Computed values

r²SCAN predicts that La2Au2CuPt3 (space group Cm) has a lattice constant a of 10.83 Å, a lattice constant b of 4.349 Å, a lattice constant c of 6.960 Å, a density of 13.37 g/cm³, a mean distance to the nearest neighbour of 2.711 Å and a β of the conventional cell of 90.64 °.
HSE06 predicts that Ca2AuP (space group R3m) has a calculated smallest direct gap of 1.169 eV, a hole mass (harmonic mean over directions) of 0.691 m_e, a shear modulus (Hill average) of 18.04 GPa, a Young's modulus (Hill average) of 46.56 GPa, an elastic constant C11 of 70.00 GPa and an elastic constant C12 of 27.52 GPa.